First-principles data

Formula  System  Method  Remark  Axial ⁹¹Zr hyperfine coupling b (A∥ = a + 2b) [MHz]
monoclinic ZrO<sub>2</sub>  F<sub>O</sub>, charge 0, spin 1/2, on the O site with 3 Zr at a mean 2.09 Å, about C1 symmetry, nucleus: Zr with 7 O at 2.06 to 2.29 Å, 5.73 Å from the atom with the most spin  PBEsol on HSE06 geometries  hardly checked against measurements for such a metal; the orbital term is left out, and may be large; the isotropic part lacks core polarization  0.63